Simulation summary

HSE06 on r2SCAN geometries predicts that a Zn atom (bonded to 4 O at 1.86 to 2.18 Å) in InGaZnO₄ in a low-density amorphous state at 5.53 g/cm³ (quenched, defect-free, sample ID 2) (remark: such values missed their lab check; a learned potential made the glass) has a ⁶⁷Zn quadrupole coupling constant (C_Q) of -40.1 MHz.
ωB97M-V with measured sublimation enthalpies predicts that the reaction MoO2(acac)2(g) + 1/3 (CH3)2NNH2(g) → Mo(s) + 1/3 CH3NCH2(g) + 11/3 CH3CHO(g) + 1/3 HCN(g) + 7/3 CO(g) (acac: acetylacetonate) (remark: this method missed its lab check) has a reaction enthalpy at 298 K of 3.61 eV.
r²SCAN gives the Y_Sc defect in ordered Sc₀.₁₂₅Al₀.₈₇₅N in Cm (atomically ordered alloy) a number of unpaired electrons per defect of charge +1 of 1 and a number of unpaired electrons per defect of charge 0 of 0.0.
DD-r2SCAN gives Al on C's site next to O on C's site in C in Fd-3m (in its lowest form at each charge) an Ω_rel for q = -1 with EF at the valence-band maximum of 11.3 Å³, a trace of the relaxation volume tensor for q = -1, EF at the CBM of 10.4 Å³, a min. slope of formation energy vs. (001) biaxial tensile strain across orientational variants of the defect, q = -1, EF = VBM of -727 meV/%, an upper bound over defect orientations of the formation energy change per unit tensile biaxial strain in the (001) plane, charge -1, Fermi level at VBM of -316 meV/%, a lowest slope of formation energy vs. tensile strain among defect orientations, uniaxial stress along [110], charge -1, Fermi level at the valence band maximum of -469 meV/% and a max ∂E_form/∂ε for [110] uniaxial stress, tension positive, maximum taken over orientations, charge state q = -1, εF = VBM of -89 meV/%.
RPBE//rev-vdW-DF2 predicts that Al/Ni-terminated NiAl(110) with adsorbed Al(CH₂CHCH₂)(C₂H₅)₂ (remark: the same calculation in rev-vdW-DF2 missed its lab check) has an energy of adsorption (negative = exothermic) of 0.12 eV and a formation energy relative to Al(s), CH₄(g) and H₂(g) of 7.07 eV.
LC-ωPBE-D3(BJ)/SMD//B3LYP-D4 predicts that the aqueous cleavage of the Ti-N bond of Ti(OOH)(OH)2-NHTi(OH)3 (a cluster model of titanium nitride in peroxide) by HF with H3O⁺ (3 further explicit waters, etchant at 1 mol/L, its parts already together, a path on which the metal first binds the new group) (remark: this method missed its lab check; the change with temperature is unreliable; rough, as its top isn't a saddle; the metal has fewer neighbors than in many solids, so may react far more easily than its film; the metal may hold too few waters; ωB97M-V's barriers on metals are below measured ones; forms with a further bridge, which can be much lower, were left out) has a decadic logarithm of the Eyring–Polanyi rate per bond in s⁻¹ at 80 °C with the pre-formed etchant complex at 1 mol dm⁻³ of 8.8.
r²SCAN gives interstitial W in zinc-blende GeSi in F-43m a nearest-neighbor W-Si distance (charge state 0) of 2.41 Å.
r2SCAN+rVV10 predicts that tetragonal P42/nmc Hf₀.₅Zr₀.₅O₂ with Ce substituting 25% of the cations (σ = 0, single SQS configuration, Hf₁₂Zr₁₂Ce₈O₆₄) has a smallest of the three pseudocubic lattice parameters of 5.159 Å, a second-longest pseudocubic lattice parameter of 5.167 Å and a longest pseudocubic axis of 5.268 Å.